Computed values

| formula | space group | case | method | remark | workfunction [eV] |
|---|---|---|---|---|---|
| CaIn2P2 | P63/mmc | (11-20) surface, 6.0 Å film | GGA-PBEsol | - | 4.22 |
| AuBiAsBr | R3m | isolated sheet, 2L | revPBE+D3(BJ) | doubtful | 5.31 |
| cubic SrSi2 | - | (001) face, film thickness 4.9 Å | BLYP+D3(BJ) | - | 2.61 |
| ordered In0.5Ga0.5As0.5Sb0.5 | Pmm2 | (010) face, film thickness 6.6 Å | GGA-PBE | doubtful | 4.47 |